{"compound": "Br2 I4 Nb1 Rb2", "space_group": "C2/m", "system": "Se_I center (3-fold site), 1/16 substitution", "method": "DFT-HSE06", "remark": "doubtful: it includes the strain energy of another functional's geometry", "substitutional energy [eV]": -0.2}